Relaxed structures from a DFT study of interstitial Ca at the 90° Shockley partial in Si (Fd-3m)

They can include metastable forms and reference structures, such as a clean host or a free molecule. Learned potentials proposed many of the starting structures, and made any amorphous part.

The defect in the dipole's cell (CaSi576, charge +2), relaxed in r2SCAN:
577
Lattice="18.8433 -18.9121 -0.0004 21.0148 18.9121 -0.0003 0 0 15.3992" pbc="T T T"
Si 16.46 -12.997 0.034
Si 23.094 -12.976 0.04
Si 18.675 -12.205 0.031
Si 25.268 -12.133 0.038
Si 11.934 -9.835 0.021
Si 7.476 -6.643 0.043
Si 9.708 -5.783 0.039
Si 30.684 3.56 0.029
Si 30.696 5.933 0.014
Si 32.964 6.679 0.027
Si 26.249 9.072 -0.001
Si 28.487 9.873 0.026
Si 15.193 12.159 0.046
Si 21.769 12.205 0.027
Si 17.388 12.934 0.011
Si 23.979 13.001 0.037
Si 17.332 15.266 0.034
Si 21.018 -16.146 0.084
Si 16.573 -15.355 0.073
Si 9.699 -3.367 0.06
Si 31.969 -2.85 0.131
Si 5.081 -2.742 0.094
Si 38.125 -0.407 0.099
Si 35.927 0.385 0.082
Si 35.385 2.716 0.084
Si 8.646 2.904 0.124
Si 4.35 3.58 0.091
Si 23.889 15.36 0.072
Si 19.483 16.138 0.059
Si 4.752 -0.387 0.244
Si 2.498 0.408 0.165
Si 9.091 0.626 0.523
Si 32.658 -0.65 0.701
Si 11.357 0.632 1.422
Si 15.733 -0.396 1.695
Si 19.88 -3.553 1.841
Si 13.147 -3.473 1.821
Si 15.445 -2.742 1.822
Si 22.114 -2.746 1.844
Si 34.754 -0.618 1.831
Si 22.351 -0.393 1.789
Si 28.888 -0.446 1.785
Si 17.991 0.394 1.765
Si 24.593 0.418 1.779
Si 18.271 2.742 1.825
Si 24.923 2.762 1.849
Si 11.771 2.914 1.784
Si 20.505 3.548 1.842
Si 13.985 3.599 1.808
Si 14.049 5.938 1.85
Si 15.28 -12.26 1.947
Si 15.272 -9.873 1.919
Si 21.953 -9.838 1.919
Si 28.523 -9.789 1.876
Si 17.509 -9.079 1.912
Si 10.814 -9.022 1.949
Si 24.151 -9.023 1.916
Si 30.744 -6.776 1.879
Si 17.545 -6.71 1.876
Si 24.176 -6.677 1.884
Si 13.086 -5.854 1.874
Si 19.779 -5.915 1.875
Si 26.387 -5.894 1.873
Si 26.464 -3.549 1.86
Si 28.685 -2.803 1.887
Si 27.214 3.52 1.886
Si 20.623 5.905 1.875
Si 27.312 5.896 1.895
Si 16.256 6.699 1.873
Si 22.852 6.704 1.887
Si 9.686 6.806 1.864
Si 16.287 9.041 1.915
Si 22.898 9.065 1.918
Si 11.904 9.817 1.873
Si 18.487 9.834 1.918
Si 25.126 9.855 1.929
Si 17.708 -16.153 2
Si 19.902 -15.348 2.001
Si 19.791 -12.993 1.96
Si 21.989 -12.192 1.958
Si 10.829 -6.617 1.952
Si 32.934 -6.017 1.991
Si 6.322 -5.879 1.974
Si 6.254 -3.507 2.008
Si 35.106 -2.919 1.979
Si 8.473 -2.644 2.021
Si 31.722 2.673 2.018
Si 5.442 2.773 2.026
Si 34.077 3.399 1.969
Si 7.568 3.668 2.036
Si 34.052 5.816 1.954
Si 7.509 6 1.968
Si 29.57 6.661 1.971
Si 29.601 9.06 1.955
Si 18.465 12.183 1.956
Si 25.113 12.224 1.959
Si 20.658 12.989 1.959
Si 20.565 15.342 1.994
Si 22.754 16.149 2.006
Si 32.924 -3.693 2.077
Si 1.44 -0.403 2.092
Si 39.051 0.402 2.076
Si 5.813 0.427 2.194
Si 31.164 0.325 2.302
Si 8.092 -0.307 2.382
Si 12.371 -0.302 3.417
Si 14.662 0.406 3.596
Si 12.028 -2.645 3.737
Si 19.053 -0.405 3.703
Si 25.583 -0.399 3.716
Si 21.298 0.408 3.724
Si 27.794 0.386 3.662
Si 14.989 2.75 3.725
Si 10.772 3.765 3.734
Si 18.627 -9.859 3.84
Si 25.225 -9.821 3.844
Si 14.163 -9.059 3.839
Si 20.843 -9.061 3.837
Si 27.422 -9.046 3.803
Si 14.194 -6.675 3.802
Si 20.872 -6.703 3.803
Si 27.424 -6.727 3.797
Si 29.644 -6.055 3.796
Si 16.447 -5.91 3.796
Si 23.086 -5.898 3.803
Si 29.658 -3.75 3.797
Si 16.542 -3.545 3.755
Si 23.176 -3.545 3.772
Si 18.801 -2.758 3.762
Si 25.393 -2.752 3.771
Si 28.3 2.704 3.827
Si 21.582 2.757 3.768
Si 17.21 3.537 3.754
Si 23.837 3.558 3.784
Si 17.319 5.893 3.795
Si 23.955 5.919 3.81
Si 10.777 6.07 3.777
Si 12.995 6.746 3.778
Si 19.534 6.691 3.805
Si 26.206 6.696 3.83
Si 19.577 9.046 3.84
Si 13.001 9.067 3.802
Si 15.203 9.82 3.849
Si 21.788 9.847 3.849
Si 21.013 -16.153 3.933
Si 16.516 -15.382 3.896
Si 16.433 -13.018 3.875
Si 23.084 -12.989 3.889
Si 18.654 -12.221 3.873
Si 25.256 -12.154 3.887
Si 11.926 -9.86 3.867
Si 7.479 -6.645 3.894
Si 9.71 -5.785 3.889
Si 9.702 -3.369 3.909
Si 5.08 -2.745 3.945
Si 37.853 -0.421 3.931
Si 35.515 0.337 3.903
Si 35.301 2.709 3.892
Si 4.344 3.571 3.94
Si 30.684 5.833 3.913
Si 32.933 6.647 3.882
Si 26.25 9.072 3.852
Si 28.489 9.871 3.883
Si 15.184 12.149 3.908
Si 21.766 12.206 3.882
Si 17.363 12.96 3.892
Si 23.978 12.999 3.889
Si 23.886 15.357 3.925
Si 19.445 16.15 3.919
Si 31.784 -2.879 3.989
Si 2.499 0.404 4.019
Si 8.647 2.903 3.973
Si 30.629 3.433 3.961
Si 17.293 15.302 3.951
Si 4.754 -0.39 4.097
Si 9.097 0.626 4.37
Si 31.16 -0.645 4.463
Si 11.361 0.633 5.271
Si 28.936 -0.649 5.392
Si 15.73 -0.397 5.548
Si 17.987 0.392 5.622
Si 24.573 0.423 5.65
Si 11.771 2.916 5.634
Si 28.52 -9.792 5.726
Si 30.738 -6.786 5.732
Si 17.553 -6.699 5.725
Si 24.148 -6.708 5.732
Si 13.086 -5.857 5.723
Si 19.785 -5.908 5.725
Si 26.352 -5.945 5.718
Si 26.395 -3.615 5.698
Si 13.148 -3.475 5.671
Si 19.885 -3.55 5.693
Si 28.602 -2.937 5.691
Si 15.445 -2.744 5.674
Si 22.118 -2.742 5.696
Si 22.343 -0.39 5.66
Si 18.271 2.74 5.678
Si 24.922 2.764 5.714
Si 20.505 3.546 5.697
Si 27.209 3.53 5.746
Si 13.984 3.6 5.657
Si 14.048 5.939 5.699
Si 20.624 5.903 5.727
Si 16.255 6.698 5.725
Si 22.853 6.703 5.74
Si 9.686 6.804 5.714
Si 11.904 9.811 5.728
Si 17.671 -16.157 5.828
Si 19.875 -15.359 5.838
Si 13.085 -13.027 5.807
Si 19.775 -13.004 5.804
Si 15.311 -12.219 5.796
Si 21.974 -12.206 5.804
Si 21.937 -9.854 5.767
Si 15.29 -9.847 5.767
Si 17.522 -9.063 5.761
Si 10.814 -9.029 5.797
Si 24.133 -9.048 5.764
Si 10.83 -6.622 5.8
Si 32.916 -5.982 5.823
Si 6.326 -5.881 5.824
Si 34.164 3.512 5.827
Si 27.312 5.898 5.76
Si 7.508 5.999 5.817
Si 29.572 6.655 5.828
Si 16.284 9.04 5.769
Si 22.9 9.064 5.769
Si 29.603 9.052 5.811
Si 18.483 9.835 5.77
Si 25.128 9.855 5.782
Si 18.458 12.184 5.81
Si 25.116 12.223 5.808
Si 20.648 12.999 5.806
Si 20.553 15.357 5.843
Si 32.86 -3.648 5.902
Si 6.259 -3.509 5.854
Si 34.993 -2.778 5.852
Si 8.477 -2.645 5.868
Si 1.378 -0.405 5.901
Si 34.569 -0.438 5.942
Si 38.952 0.39 5.862
Si 31.931 2.677 5.871
Si 5.445 2.773 5.872
Si 7.571 3.668 5.885
Si 22.745 16.153 5.85
Si 5.828 0.428 6.036
Si 8.101 -0.307 6.229
Si 32.299 0.344 6.225
Si 12.37 -0.302 7.267
Si 27.996 0.322 7.367
Si 14.658 0.408 7.448
Si 25.711 -0.4 7.506
Si 27.424 -6.729 7.645
Si 29.644 -6.052 7.648
Si 16.451 -5.906 7.646
Si 29.648 -3.748 7.631
Si 16.544 -3.544 7.606
Si 23.186 -3.537 7.624
Si 18.803 -2.756 7.614
Si 25.406 -2.745 7.613
Si 12.028 -2.645 7.587
Si 19.049 -0.404 7.562
Si 21.292 0.409 7.585
Si 28.376 2.666 7.623
Si 14.985 2.752 7.576
Si 21.583 2.757 7.624
Si 17.207 3.535 7.604
Si 23.838 3.56 7.641
Si 10.772 3.765 7.585
Si 17.318 5.889 7.644
Si 10.778 6.07 7.628
Si 12.996 6.745 7.631
Si 16.454 -12.994 7.726
Si 23.082 -12.99 7.735
Si 18.67 -12.206 7.725
Si 25.254 -12.156 7.735
Si 11.93 -9.851 7.72
Si 18.636 -9.846 7.691
Si 25.224 -9.823 7.693
Si 14.169 -9.052 7.689
Si 20.85 -9.053 7.688
Si 27.422 -9.048 7.655
Si 14.197 -6.671 7.653
Si 20.878 -6.695 7.655
Si 7.48 -6.645 7.745
Si 23.092 -5.892 7.654
Si 9.712 -5.786 7.737
Si 30.712 5.804 7.747
Si 23.956 5.92 7.665
Si 19.533 6.689 7.653
Si 26.205 6.699 7.684
Si 32.947 6.661 7.731
Si 19.578 9.043 7.686
Si 13.002 9.065 7.655
Si 26.251 9.074 7.707
Si 15.198 9.839 7.693
Si 21.787 9.849 7.694
Si 28.491 9.871 7.734
Si 15.172 12.175 7.743
Si 21.768 12.208 7.722
Si 17.35 12.991 7.728
Si 23.979 13.003 7.733
Si 21.007 -16.152 7.767
Si 16.553 -15.354 7.754
Si 9.703 -3.37 7.757
Si 31.776 -2.875 7.841
Si 5.084 -2.741 7.786
Si 37.939 -0.402 7.824
Si 2.488 0.405 7.821
Si 35.67 0.394 7.835
Si 35.353 2.753 7.76
Si 8.647 2.904 7.823
Si 30.711 3.387 7.773
Si 4.34 3.57 7.782
Si 17.256 15.344 7.767
Si 23.893 15.362 7.764
Si 19.431 16.156 7.77
Si 4.747 -0.387 7.919
Si 9.1 0.627 8.219
Si 31.331 -0.597 8.265
Si 11.36 0.635 9.122
Si 29.067 -0.615 9.184
Si 15.726 -0.397 9.401
Si 26.432 -3.586 9.539
Si 13.147 -3.474 9.521
Si 19.893 -3.545 9.544
Si 28.647 -2.895 9.531
Si 15.444 -2.743 9.524
Si 22.128 -2.738 9.545
Si 22.394 -0.39 9.49
Si 17.982 0.393 9.476
Si 24.654 0.409 9.45
Si 18.266 2.741 9.528
Si 24.958 2.754 9.549
Si 11.771 2.917 9.485
Si 20.498 3.547 9.545
Si 13.983 3.604 9.51
Si 15.326 -12.207 9.648
Si 15.298 -9.837 9.618
Si 21.95 -9.841 9.618
Si 28.521 -9.79 9.577
Si 17.529 -9.055 9.612
Si 10.817 -9.023 9.647
Si 24.145 -9.035 9.614
Si 30.743 -6.781 9.582
Si 17.559 -6.693 9.576
Si 24.165 -6.692 9.582
Si 13.087 -5.854 9.573
Si 19.791 -5.903 9.576
Si 26.372 -5.923 9.567
Si 27.261 3.497 9.554
Si 14.046 5.944 9.554
Si 20.621 5.902 9.575
Si 27.331 5.877 9.594
Si 16.254 6.701 9.57
Si 22.848 6.707 9.587
Si 9.685 6.805 9.566
Si 16.285 9.043 9.606
Si 22.898 9.067 9.616
Si 11.905 9.815 9.58
Si 18.484 9.839 9.608
Si 25.125 9.862 9.628
Si 18.464 12.189 9.634
Si 20.657 12.995 9.648
Si 17.715 -16.14 9.677
Si 19.908 -15.343 9.689
Si 13.098 -13.011 9.657
Si 19.794 -12.989 9.654
Si 21.99 -12.194 9.655
Si 10.831 -6.618 9.651
Si 32.922 -5.972 9.678
Si 6.323 -5.872 9.668
Si 6.258 -3.503 9.7
Si 35.008 -2.772 9.705
Si 8.477 -2.643 9.715
Si 1.46 -0.398 9.746
Si 39.084 0.418 9.7
Si 31.973 2.659 9.722
Si 5.438 2.774 9.719
Si 34.192 3.531 9.681
Si 7.565 3.668 9.733
Si 7.507 5.999 9.667
Si 29.591 6.639 9.658
Si 29.611 9.045 9.655
Si 25.114 12.229 9.655
Si 20.57 15.349 9.673
Si 22.76 16.152 9.69
Si 32.865 -3.635 9.752
Si 34.648 -0.424 9.812
Si 5.815 0.428 9.873
Si 8.093 -0.305 10.071
Si 32.371 0.328 10.129
Si 12.365 -0.302 11.118
Si 28.05 0.338 11.164
Si 25.753 -0.397 11.34
Si 14.654 0.407 11.298
Si 12.025 -2.645 11.437
Si 19.067 -0.403 11.402
Si 21.32 0.406 11.414
Si 14.985 2.75 11.425
Si 10.769 3.767 11.435
Si 18.647 -9.835 11.541
Si 25.231 -9.814 11.545
Si 14.175 -9.045 11.54
Si 20.861 -9.044 11.539
Si 27.429 -9.037 11.506
Si 14.199 -6.665 11.503
Si 20.889 -6.687 11.505
Si 27.435 -6.715 11.497
Si 29.657 -6.037 11.501
Si 16.453 -5.902 11.496
Si 23.105 -5.884 11.504
Si 29.665 -3.73 11.48
Si 16.546 -3.54 11.455
Si 23.203 -3.529 11.471
Si 18.807 -2.754 11.462
Si 25.429 -2.739 11.458
Si 28.402 2.676 11.471
Si 21.586 2.757 11.463
Si 17.205 3.539 11.454
Si 23.842 3.555 11.464
Si 17.316 5.895 11.492
Si 23.957 5.917 11.504
Si 10.777 6.074 11.48
Si 19.532 6.69 11.499
Si 26.206 6.696 11.509
Si 12.993 6.755 11.485
Si 19.579 9.043 11.527
Si 13.001 9.079 11.512
Si 26.25 9.074 11.546
Si 15.206 9.827 11.537
Si 21.789 9.848 11.542
Si 21.017 -16.146 11.626
Si 16.597 -15.333 11.604
Si 16.475 -12.977 11.575
Si 23.088 -12.984 11.588
Si 18.688 -12.193 11.576
Si 25.26 -12.148 11.587
Si 11.936 -9.841 11.571
Si 7.476 -6.638 11.588
Si 9.709 -5.782 11.586
Si 9.7 -3.366 11.608
Si 5.086 -2.741 11.637
Si 38.077 -0.398 11.628
Si 35.868 0.432 11.588
Si 35.41 2.77 11.592
Si 30.747 3.398 11.609
Si 4.348 3.576 11.637
Si 30.727 5.819 11.593
Si 32.962 6.673 11.581
Si 28.487 9.881 11.567
Si 15.195 12.158 11.577
Si 21.771 12.206 11.569
Si 17.376 12.968 11.564
Si 23.982 13.003 11.583
Si 17.31 15.314 11.582
Si 23.895 15.361 11.613
Si 19.474 16.149 11.602
Si 31.801 -2.874 11.716
Si 2.524 0.413 11.683
Si 8.643 2.906 11.672
Si 4.768 -0.384 11.778
Si 9.086 0.627 12.07
Si 31.414 -0.591 12.208
Si 28.994 -0.643 13.031
Si 11.351 0.633 12.971
Si 15.731 -0.396 13.246
Si 22.399 -0.389 13.332
Si 17.989 0.394 13.315
Si 24.664 0.413 13.28
Si 11.768 2.914 13.334
Si 28.528 -9.777 13.43
Si 17.562 -6.687 13.426
Si 24.169 -6.689 13.435
Si 30.753 -6.742 13.447
Si 13.087 -5.853 13.423
Si 19.795 -5.899 13.425
Si 26.379 -5.919 13.422
Si 26.431 -3.584 13.396
Si 13.146 -3.472 13.371
Si 19.897 -3.542 13.391
Si 28.656 -2.912 13.398
Si 15.444 -2.742 13.372
Si 22.134 -2.737 13.39
Si 18.271 2.742 13.374
Si 24.934 2.761 13.386
Si 20.505 3.549 13.389
Si 27.219 3.519 13.36
Si 13.981 3.599 13.357
Si 14.048 5.938 13.4
Si 20.622 5.906 13.422
Si 27.315 5.895 13.431
Si 16.254 6.701 13.422
Si 22.852 6.704 13.432
Si 9.689 6.816 13.418
Si 11.906 9.843 13.439
Si 17.713 -16.143 13.542
Si 19.907 -15.342 13.549
Si 13.125 -12.985 13.507
Si 19.794 -12.988 13.509
Si 15.348 -12.191 13.5
Si 21.991 -12.191 13.508
Si 15.306 -9.825 13.469
Si 21.952 -9.839 13.47
Si 10.816 -9.018 13.495
Si 17.537 -9.048 13.463
Si 24.149 -9.03 13.466
Si 10.829 -6.614 13.501
Si 32.957 -6.003 13.514
Si 6.323 -5.877 13.52
Si 35.09 -2.83 13.519
Si 35.004 -0.463 13.53
Si 32.08 2.752 13.547
Si 34.289 3.562 13.537
Si 7.511 6.006 13.519
Si 29.566 6.679 13.471
Si 16.286 9.043 13.46
Si 22.898 9.066 13.465
Si 29.601 9.073 13.491
Si 18.491 9.825 13.456
Si 25.127 9.856 13.476
Si 18.476 12.169 13.479
Si 25.113 12.226 13.506
Si 20.664 12.989 13.499
Si 20.58 15.344 13.525
Si 22.767 16.152 13.543
Si 32.944 -3.678 13.575
Si 6.255 -3.506 13.555
Si 8.473 -2.643 13.568
Si 1.483 -0.396 13.602
Si 39.117 0.42 13.56
Si 5.443 2.777 13.574
Si 7.57 3.673 13.586
Si 5.813 0.43 13.74
Si 32.865 0.367 13.82
Si 8.09 -0.306 13.931
Si 12.367 -0.302 14.966
Ca 30.498 0.789 14.997
Si 27.863 0.311 15.139
Si 14.658 0.407 15.145
Si 19.062 -0.403 15.245
Si 25.619 -0.434 15.236
Si 16.451 -5.904 15.346
Si 16.545 -3.541 15.304
Si 23.181 -3.544 15.326
Si 18.805 -2.754 15.309
Si 25.409 -2.776 15.323
Si 12.025 -2.644 15.287
Si 21.312 0.409 15.255
Si 28.279 2.74 15.31
Si 14.987 2.75 15.273
Si 21.586 2.759 15.312
Si 17.209 3.538 15.302
Si 23.841 3.558 15.319
Si 10.771 3.765 15.285
Si 17.319 5.893 15.342
Si 10.778 6.07 15.328
Si 12.996 6.746 15.329
Si 18.637 -9.846 15.394
Si 25.248 -9.793 15.395
Si 20.853 -9.052 15.39
Si 14.173 -9.047 15.39
Si 27.449 -9 15.357
Si 14.198 -6.666 15.354
Si 20.878 -6.696 15.356
Si 27.474 -6.664 15.352
Si 23.093 -5.896 15.355
Si 29.697 -5.925 15.365
Si 29.748 -3.573 15.371
Si 23.955 5.919 15.355
Si 19.534 6.692 15.352
Si 26.205 6.694 15.366
Si 19.577 9.047 15.385
Si 13.005 9.067 15.353
Si 15.206 9.827 15.394
Si 21.789 9.847 15.394
